Simulation summary

Pt2Y [Fd-3m] by DFT-LDA → bulk modulus B 197 GPa
TiTa$_{2}$NbO$_{8}$ [Imm2, No. 44] by PET-OMat-S (machine-learned potential) → bulk modulus B 220 GPa